{"compound": "zinc blende aluminum phosphide", "system": "point defect Ru(Al), q = +1", "method": "HSE", "Ru self-force constant (same in all directions) [eV/Å²]": 18.2}